Calculated properties

Calculations on a Zn atom (bonded to 4 O at 1.92 to 2.09 Å) in amorphous InGaZnO4 (cooled at 3 K/ps) (defect-free, quenched sample 2) with r2SCAN (remark: such values missed their lab check; a learned potential made the glass) yield a QCC C_Q for Zn-67 of 23.0 MHz and an electric field gradient asymmetry parameter of 0.12.